Simulation summary

r2SCAN meta-GGA predicts that S₃SeSi₈ (space group Cm, no. 8) (remark: doubtful: it includes the strain energy of another functional's geometry) has an energy of mixing from Si2Se and Si2S in the Cmcm structure of -0.028 meV/atom.